Simulation summary

* Ge, Ru migration by the interstitial mechanism, diamond-cubic, charge 0, unpaired electrons: 2: RPA+ on HSE06's orbitals (remark: The program warned of gap_may_close) migration barrier in all three dimensions 0.50 eV